First-principles data

* Li2TaNbO6 (P4/m), at a pressure of 3 GPa: GGA-PBE change in volume -1.962 %
* MnB2 (P6/mmm), at a pressure of 10 GPa: GGA-PBEsol change in volume -3.602 %
* Mg4As2O9 (P-3), at a pressure of 8 GPa: GGA-PBE change in volume -4.837 %
* Ruddlesden–Popper Li2La2Ti3O10, at a pressure of 4 GPa: GGA-PBEsol change in volume -3.302 %
* Ca2TiMnO6 (P4/mmm), at a pressure of 12 GPa: LDA (remark: not the ground state) change in volume -5.004 %
* BaSnGe3O9 (P-6c2), at a pressure of 8 GPa: GGA-PBEsol change in volume -6.688 %
* Ba2MgB6O12 (R-3), at a pressure of 1.5 GPa: GGA-PBE change in volume -2.566 %
* WZ InP, at a pressure of 0.5 GPa: GGA-PBE change in volume -0.821 %
* WTiSeTe3 (P3m1), at a pressure of 3 GPa: rev-vdW-DF2 change in volume -7.049 %
* Mg2CaHgO4 (R3m), at 5 GPa: PBE+D3(BJ) change in volume -3.424 %
* Hf2ZrO6 (P-3m1), at a pressure of 15 GPa: r²SCAN change in volume -4.863 %
* hexagonal Ti3Sn, at a pressure of 12 GPa: GGA-PBEsol change in volume -7.753 %
* LaNi2Sn2 (I4/mmm), at a pressure of 2 GPa: r²SCAN change in volume -1.976 %
* Mo2PS2 (R-3m), at a pressure of 3 GPa: PBE+D3(BJ) change in volume -3.457 %
* Pd8In3Sn (P-6m2), at a pressure of 4 GPa: r²SCAN change in volume -2.477 %
* Pb3Ge2Se5 (R-3m), at a pressure of 1.5 GPa: GGA-PBEsol change in volume -2.442 %